{"compound": "ordered Cd₀.₇₅Zn₀.₂₅Te", "space_group": "I4̄2m", "method": "r2SCAN+rVV10", "phonon cutoff frequency [cm^-1]": 187, "ω_LO,max at Γ [cm^-1]": 187, "mean phonon frequency [cm^-1]": 108, "Debye temp. (from avg. phonon frequency) [K]": 207, "largest phonon band gap [cm^-1]": 0, "zero-point vibrational energy [meV atom⁻¹]": 20.0}
{"compound": "YBiNi2O6", "space_group": "R3", "system": "at 300 K", "method": "r2SCAN+U", "phonon frequency below which 50% of the heat is carried [cm^-1]": 56, "phonon frequency below which 90% of the heat is carried [cm^-1]": 110}
{"compound": "Sc₂CaO₄", "space_group": "Pnma", "system": "n-type carriers", "method": "r2SCAN+SOC", "thermopower at 600 K for a doping level of 1e+18 cm⁻³ [μV K⁻¹]": -603, "thermopower at 600 K for a doping level of 1e+19 cm⁻³ [μV K⁻¹]": -406, "thermopower at 600 K for a doping level of 1e+20 cm⁻³ [μV K⁻¹]": -215, "thermopower at 600 K for a doping level of 1e+21 cm⁻³ [μV K⁻¹]": -67}
{"compound": "Te3SeO8", "space_group": "P-1", "system": "electrons", "method": "HSE06+SOC", "peak τ-scaled power factor σS²/τ at 300 K [×10¹⁰ W/(m K² s)]": 5.4, "peak τ-scaled power factor σS²/τ at 600 K [×10¹⁰ W/(m K² s)]": 13, "peak τ-scaled power factor σS²/τ at 900 K [×10¹⁰ W/(m K² s)]": 16}